crystal, symmetry, case, theory, remark, result
WO3, "P2_1/c, monoclinic", "B substituting for O (B_O), occupying 4e with 2 W neighbours at an average 1.91 Å", HSE06, this charge state isn't settled, d_NN(B–O) at q = +5 1.34 Å; off-center displacement of B (charge state +5) 1.64 Å; d_NN(B–O) at q = +4 1.36 Å; off-center displacement of B (charge state +4) 1.80 Å
cubic Sc2O3, Ia-3, B on O's site, r2SCAN, this charge state isn't settled, d_NN(B–O) at q = -1 1.54 Å; off-center displacement of B (charge state -1) 1.41 Å; d_NN(B–Sc) at q = -3 2.10 Å; off-center displacement of B (charge state -3) 0.31 Å